compound; space group; system; theory; energy of formation [eV]
Sn3Si3N8; C2; neutral N vacancy (site 3 of 4), 28-atom cell, from the pure elements; SevenNet-l3i5+D3(BJ) (machine-learned potential); 2.8